DFT results

compound & space group & method & remark & formation energy [eV/atom] \\
\hline
Au2CaGeSe2Te2 & C2 & r²SCAN & doubtful: the cells may differ in a second way, such as a distortion that only some of them made, so their differences needn't come from the stated change & -0.56 \\
La4Sc & I4/m & r²SCAN & - & 0.03 \\
BeB2C2 & Pnnm & RPA@r²SCAN & - & -0.03 \\
KClF2 & R-3m & PBEsol & - & -1.74 \\
Pd9Al2Cd & P-3m1 & r²SCAN & - & -0.49 \\
KNaYScTe4 & P2/m & HSE06 & - & -1.49 \\
Fe2Pd & Cmmm & PBEsol & - & 0.07 \\
MoPAs & C2/m & r²SCAN+SOC & - & -0.40 \\